Calculated properties

Formula  Space group  Case  Method  Remark  Result
C₁₁H₂₄Cl₆In₂Te₂  P1̄, triclinic  -  HSE06+D3  -  mean atomic volume 13.7 A^3/atom
Bi₃SbSeTe₅  R3m, rhombohedral  2 GPa  rev-vdW-DF2  -  calculated Eg^dir 0.172 eV
C₁₈H₁₂F₄  P1̄, triclinic  ε = +2% along [010], all other strain components zero  r2SCAN+D3(BJ)  doubtful  hole effective mass mh* harmonically averaged over directions 0.607 m_e
bismuth antimonide  R3m, rhombohedral  -  BEEF-vdW  -  single-crystal elastic constant C44 13.27 GPa; Poisson's ratio (Hill) 0.267; vL (polycrystal) 2.455 km s⁻¹; aggregate shear-wave velocity VS 1.385 km s⁻¹; elastic Debye temperature θD 138.7 K
Cu2ZnSiSSe3  P1  -  PET-MAD-S 1.6 (machine-learned potential)  -  heat of formation -0.55 eV per atom
Nb₂ZrSe₄Te₂  P3̄m1, trigonal  -  rev-vdW-DF2  -  mean atomic volume 24.4 A^3/atom
ordered Hf₀.₅Ti₀.₅O₂  P4/nmm, tetragonal  -  HLE17  doubtful  hole effective mass mh* harmonically averaged over directions 0.696 m_e
ordered ZnInAsSe₀.₅S₀.₅  Pm, monoclinic  shear strain of +1.12% between the [100] and [010] directions  r²SCAN  -  onset energy of strong light absorption (abs. coeff. 10/μm) 2.397 eV; reflectivity at 589 nm 28.52 %; refractive index at 589 nm 3.271; extinction coefficient at 589 nm 0.250; refractive index at 193 nm 1.728; extinction coefficient at 193 nm 2.190
InGa₅Te₃Se₃  Cm, monoclinic  0.5 GPa  HSE06+D3(BJ)  -  calculated electronic band gap 1.63 eV
TiNi₆Si  P4/mmm, tetragonal  -  PET-OMat-S (machine-learned potential)  -  frequency of the lowest Γ-point optical mode (negative values denote imaginary frequencies) 147.5 1/cm
ordered Ga₂CS₀.₅Se₀.₅  I4̄, tetragonal  -  PET-OMat-S+D3(BJ) (machine-learned potential)  -  frequency of the lowest Γ-point optical mode (negative values denote imaginary frequencies) 103.4 1/cm
super-tetragonal BFO  -  +1.5% axial strain in the [100] direction  r2SCAN+rVV10  -  average electron effective mass 0.34 m_e